Calculated properties

crystal & space group & system & functional & remark & result \\
\hline
4H-silicon carbide & - & Mg at the Si position complexed with vanadium at the Si position, charge-state-specific ground-state geometry & DFT-r2SCAN & not checked against measurements & lowest principal value of the elastic dipole (positive if it expands the crystal) (charge -2, Fermi level at the valence band top) 11.2 eV; middle principal value of the elastic dipole (positive if it expands the crystal) (charge -2, Fermi level at the valence band top) 17.7 eV; highest principal value of the elastic dipole (positive if it expands the crystal) (charge -2, Fermi level at the valence band top) 21.4 eV \\
O/Mo(110) (2×1), θ = 0.5 ML, threefold-hollow adsorption & - & one impact of a neutral 35 eV Ar atom, normal incidence, aimed 0.1 Å from the highest atom (O), path passing 0.10 Å from O 1.1 Å above the top and 1.65 Å from Mo at the top, slab at 0 K & RPBE on r2SCAN geometries & not checked against measurements; one trajectory, not a mean & lasting energy change (of the relaxed slab and whatever left it, at rest, over the untouched slab and the free projectile) 3.19 eV \\
hydroxylated monoclinic-phase HfO$_2$ (001), bridging OH site density 7.6 per nm² & - & reaction O-Hf(C5H5)(NMe2)2* + H2O → O-Hf(C5H5)(NMe2)(OH)* + HNMe2 (co-reactant's ligand exchange; following O-H* + HfCp(NMe2)3 → O-Hf(C5H5)(NMe2)2* + HNMe2; the grafted Hf is bonded to two O and one OH of the surface), 1.06 nm² simulation cell & HSE06-D3(BJ)//r2SCAN+rVV10 & r2SCAN+rVV10 missed its lab check on barriers; a higher saddle may lie on the way; the barrier may be largely the molecule's release from another site; the path ends above the lowest product, and the step's own rise may be far lower & overall barrier (largest rise from any state to a later one, desorption included) 0.86 eV \\
non-crystalline Ga$_2$O$_3$ & - & Ga atom (bonded to 5 O; 3.68 Å from the defect) at an O vacancy (charge +2; the missing O was bonded to 3 Ga; nearest metals Ga at 2.4 Å, Ga at 2.5 Å, Ga at 2.7 Å, Ga at 3.1 Å and Ga at 3.7 Å) & LAK on r2SCAN geometries & such values missed their lab check; a learned potential made the glass; includes a lasting rearrangement of the glass & quadrupole coupling C_Q of ⁷¹Ga 7.6 MHz \\
amorphous InZnO_x (In/Zn = 1/1) & - & In atom (bonded to 5 O; 2.62 Å from the defect) at an O vacancy (charge 0; the missing O was bonded to 2 In and 2 Zn; nearest metals In at 1.4 Å, Zn at 1.7 Å, In at 2.6 Å, Zn at 2.7 Å and Zn at 3.0 Å) & DFT-r2SCAN & such values missed their lab check, which had only other elements; a learned potential made the glass; it may ionize in a larger cell & quadrupole coupling C_Q of ¹¹⁵In -159 MHz; field-gradient asymmetry η 0.64 \\
monoclinic ZrO2 & P21/c & Ti on Zr's site next to a vacancy of O, in its lowest form at each charge & DFT-HSE06 & the supercell may bias an open shell's anisotropy; not checked against measurements & transition level above the valence band top at a hydrostatic volume change of -1.5% (+1/0) 4.191 eV; transition level above the valence band top at a hydrostatic volume change of +1.5% (+1/0) 4.213 eV; transition level above the valence band top at -2% biaxial strain in the (001) plane (+1/0) 4.322 eV; transition level above the valence band top at +2% biaxial strain in the (001) plane (+1/0) 4.137 eV; transition level above the valence band top at -1% strain under uniaxial stress along [100] (+1/0) 4.219 eV; transition level above the valence band top at +1% strain under uniaxial stress along [100] (+1/0) 4.173 eV \\
one H atom on free-standing monolayer h-BN with a 21.8° tilt grain boundary of pentagons and heptagons containing B–B bonds & - & relaxed defect asymmetric between its two sides, one designated the upper & r2SCAN+rVV10 & the atom probably desorbs more easily than it passes & zero-point correction to the barrier to pass through the sheet from where it lands (from above) 0.06 eV \\
GaN (wurtzite), Zn content 16.7% and Si content 16.7% of cation sites & - & (0001) film under 0% biaxial strain, one quasirandom Ga$_{32}$Zn$_8$Si$_8$N$_{48}$ supercell, lowest of the unconstrained polarization-reversal paths found, 48 f.u. reversed & HSE06 on r2SCAN+rVV10 geometries & - & calculated band gap (at the transition state) 2.7 eV \\
the gas-phase ligand exchange IrHF5 + AlH3 → IrH2F4 + AlH2F & - & - & ωB97M-V//ωB97X-D3(BJ) & - & Eckart tunneling factor at the highest transition state (100 °C, quartet path) 1; Eckart tunneling factor at the highest transition state (200 °C, quartet path) 1; Eckart tunneling factor at the highest transition state (300 °C, quartet path) 1; Eckart tunneling factor at the highest transition state (400 °C, quartet path) 1 \\
EtOH adsorbed on GaN(10-10), with one OH on each top Ga and one H on each top N & - & molecular adsorbate, areal density 1.01 nm⁻² & r2SCAN+rVV10 & - & net Bader charge on the adsorbate -0.01 e; vacuum level shift on adsorption -0.23 eV \\
reaction HCl* → Cl* + H* on Ni-terminated δ-Ni2Si(100) (axes b < a < c) precovered with 2.9 PF3 per nm² & - & periodic surface cell of 1.05 square nanometres & harmonic transition-state theory on r2SCAN+rVV10//rev-vdW-DF2 & the same calculation in rev-vdW-DF2 missed its lab check on clean surfaces' barriers; any barrier to entering the layer is left out & log10 of the reaction probability per collision from the gas (300 °C, if the layer doesn't block it) 0.0 \\
amorphous In-Ga-Zn oxide (In:Ga:Zn = 1:3:2) & - & Ga atom (neighbours O at 1.82, 1.85 and 1.86 Å; nearest metal Ga at 3.04 Å; 1.83 Å from the defect) with the most spin in its sphere at an O vacancy with one H 3.6 Å away (charge 0; as H on metal; the missing O was bonded to 1 Ga and 3 Zn; the metals nearest to the vacant site are Zn at 1.4 Å, Ga at 1.8 Å, Ga at 3.2 Å, Zn at 3.4 Å and Ga at 3.6 Å) & LAK on r2SCAN geometries & not checked against measurements; a learned potential made the glass; the isotropic part lacks core polarization; this form is never the stable one in HSE06 & isotropic ⁶⁹Ga hyperfine coupling 1587 MHz; principal ⁶⁹Ga hyperfine value (smallest in size) 1516 MHz; principal ⁶⁹Ga hyperfine value (middle in size) 1520 MHz; principal ⁶⁹Ga hyperfine value (largest in size) 1725 MHz \\
the reaction CHCHCCHC* → CHCHCCH* + C* on Rh(100) & - & - & optB88-vdW//rev-vdW-DF2 & not checked against measurements & reaction energy (each species adsorbed separately) -0.81 eV \\
an α-In2Se3-type monolayer of AlInS2Se (S-Al-Se-In-S from the bottom) & - & the polar form is the one with its fourfold metal below, in the reversed form with its fourfold metal above, on the polar form's lattice & DFT-r2SCAN & not checked against measurements & calculated band gap 1.8 eV \\
corundum (aluminum oxide) & - & La$_{Al}$–Y$_{Al}$ pair, charge -1, spin 1/2, about C1 symmetry, nucleus: O with 2 Al at 1.78 to 1.93 Å, 1 Y at 2.08 Å and 1 La at 2.34 Å, 2.08 Å from the atom with the most spin & DD-PBE0 on HSE06 geometries & - & isotropic ¹⁷O hyperfine coupling a -0.20 MHz; axial ¹⁷O hyperfine coupling b (A∥ = a + 2b) -3.57 MHz; quadrupole coupling eQVzz/h of ¹⁷O -4.43 MHz; net spin on the atom (in its Voronoi cell) 0.067 electrons \\
hydrogen interstitial near the heterointerface of an amorphous La$_2$O$_3$ film on amorphous SiO$_2$ & - & 4.2 Å from interface 1 in a-SiO$_2$, bonded to 1 O for q = +1 and to 1 Si for q = -1 & DFT-r2SCAN & one site in one model; a metastable level in HSE06; not converged with the cell's size; its depth differs with its charge; the same calculation in HSE06 missed its lab check & transition level above valence band of amorphous La2O3 (+1/0) 3.64 eV \\
bare (111) surface of cubic bixbyite Y$_2$O$_3$ & - & etch step *YBr + HBr(g) → *YBr-Br + H (on 1 O) (HBr splitting its H-Br bond; once the site has reacted with 1 HBr), lateral cell size: 1.94 nm² & r2SCAN+rVV10 & - & length of the new Y-Br bond in the product 2.97 Å \\
amorphous InZnO_x (In/Zn = 5/1) & - & In atom (bonded to 4 O and 1 H; to 5 O without the defect; 2.10 Å from the defect) at an O vacancy holding one H (charge +1; as H on metal; the missing O was bonded to 4 In; nearest metals In at 2.1 Å, In at 2.2 Å, In at 2.2 Å, In at 2.4 Å and In at 3.8 Å) & LAK on r2SCAN geometries & such values missed their lab check, which had only other elements; a learned potential made the glass; includes a lasting rearrangement of the glass & quadrupole coupling C_Q of ¹¹⁵In 204 MHz \\
reaction Ti(N(CH3)2)2Cl2* → Ti(N(CH3)2)2Cl* + Cl* on Al-terminated Al3Ti(110) precovered with 2.9 CH3CH(CH2)CH3 per nm² & - & periodic surface cell of 1.4 square nanometres & harmonic transition-state theory on r2SCAN+rVV10//rev-vdW-DF2 & the same calculation in rev-vdW-DF2 missed its lab check on clean surfaces' barriers; the barrier may be too high, as the path starts above the reactants' lowest state; the layer rearranges into a higher form than its reference, and a lower one may exist; the search may have missed a lower arrangement of the layer; may be too fast, as any rise to the separated fragments isn't counted & log10 of the reaction probability per collision from the gas (300 °C, if the layer doesn't block it) -3.8 \\
amorphous In-Ga-Zn oxide (In:Ga:Zn = 5:1:6) & - & O atom (neighbours Zn at 1.93 Å (which has 4 O), In at 2.13 Å (6 O), In at 2.20 Å (5 O); 2.59 Å from the defect) at interstitial H (charge -1; as H on metal; nearest metals In at 1.9 Å, In at 2.1 Å, Zn at 2.7 Å, Zn at 2.9 Å and In at 3.1 Å) & HSE06 on r2SCAN geometries & such values missed their lab check; a learned potential made the glass; usually not the lowest form at this charge & quadrupole coupling C_Q of ¹⁷O 2.62 MHz; field-gradient asymmetry η 0.40 \\
HfO$_2$ (polar orthorhombic Pca2₁) doped with La on 6.25% of the cation sublattice and charge-balanced by vacancies on 1.56% of O sites & - & (001) film under +1% biaxial strain, one quasirandom Hf$_{30}$La$_2$O$_{63}$ supercell, lowest of the unconstrained polarization-reversal paths found, 32 f.u. reversed & DFT-PBEsol & not checked against measurements & switching barrier 32.6 meV per formula unit \\
isolated Ag atom adsorbed at the B-type ledge of Hf(0001) (triangular microfacet geometry) & - & - & r2SCAN+rVV10 & this method missed its lab check on metal adatoms; the slab's magnetism may be an artefact & adsorption energy at the step's foot, from the free atom (negative if bound) -3.678 eV \\
dissociation of adsorbed CH$_3$CH$_2$I into adsorbed CH$_3$CHI and H on the Ir(111) surface precovered with 1.9 MeCp ligands per nm² & - & periodic surface cell of 1.61 square nanometres & rev-vdW-DF2 & not checked against measurements & reaction energy (each species adsorbed separately) -0.16 eV \\
MgO/ZnO superlattice (rock salt, (001) orientation) & - & cation planes per layer: 2 and 1 alternating, stress: 0, space group: I4/mmm, axes: pseudocubic, a ≤ b & DFT-PBEsol & not checked against measurements & lattice constant a 4.235 Å; lattice constant b 4.235 Å; lattice constant c 4.224 Å; volume per formula unit 18.93 Å³ \\